Computed values

[OFR2] AuPd2 (C2/c): density of states within about 0.2 eV of the Fermi level = 1.758 states/eV per atom
[DFT-LDA] Co2Mn3Te6 (R-3): net moment = 0.81 μB per atom